With PBE, we obtain for Br substituting for O (next to 2 Ta and 1 W) in TaWO4 (space group Cmmm) (6.25% Br) a density of states within about 0.4 eV of the Fermi level of 0.509 states/eV per atom.

With PBE, we obtain for neutral oxygen at an interstitial site in tetragonal Al3CuIrNi (space group #99) (24-atom supercell) a density of states within about 0.4 eV of the Fermi level of 0.276 states/eV per atom.

With PBE, we obtain for hexagonal NbS4Ti (space group #187) a density of states within about 0.4 eV of the Fermi level of 0.550 states/eV per atom.

Calculations on Ni substituting for Si in ZrCuSiAs (space group P4/nmm) (25% Ni) with PBEsol yield a density of states within about 0.4 eV of the Fermi level of 0.345 states/eV per atom.

With PBE, we obtain for Ge substituting for N (next to 2 Lu and 4 Ti) in LuTiN2 (space group P4/mmm) (1 in 16) a density of states within about 0.4 eV of the Fermi level of 0.296 states/eV per atom.

Calculations on EuGaAl2As (space group P3m1) with r2SCAN (remark: doubtful) yield a density of states within about 0.4 eV of the Fermi level of 0.589 states/eV per atom and a spin polarisation near the Fermi level of 66.06 %.

With PBE, we obtain for Zn substituting for Co in orthorhombic CoTe2 (space group Pnnm) (1 in 8) a density of states within about 0.4 eV of the Fermi level of 0.693 states/eV per atom and a largest spin moment on one atom of 0.002 μB.

Calculations on a neutral hafnium vacancy defect (site 3 of 3) in monoclinic Hf5N6Zr (space group #10) (24-atom supercell) with LDA yield a density of states within about 0.4 eV of the Fermi level of 0.245 states/eV per atom.

With rSCAN, we obtain for a neutral native hydrogen interstitial in ε-H2Hf (48-atom supercell) a density of states within about 0.4 eV of the Fermi level of 0.190 states/eV per atom.

With PBEsol, we obtain for a neutral Pt vacancy (next to 7 Ni, 1 Pt and 5 Si) in Pt2Ni6GeSi3 (space group Pm) (24-atom cell) (remark: doubtful: the average over energy may be far from the value at the Fermi level itself, and can even change the other way) a density of states within about 0.4 eV of the Fermi level of 0.393 states/eV per atom.

Calculations on trigonal Al2Ge2Y (space group #164) with LDA yield a density of states within about 0.4 eV of the Fermi level of 0.308 states/eV per atom.

With rev-vdW-DF2, we obtain for niobium substituting for hafnium (next to 4 Se and 2 Te) in trigonal Hf2Se3Te (space group #164) (12.5% Nb-doped) a density of states within about 0.4 eV of the Fermi level of 0.221 states/eV per atom.